Simulation summary

Formula & Symmetry & Case & Theory & Atomic volume [Å³ per atom] \\
\hline
ordered GeS$_{0.25}$Se$_{0.75}$ & No. 4 & +2.4% uniaxial strain along [010] & rev-vdW-DF2 & 23.1 \\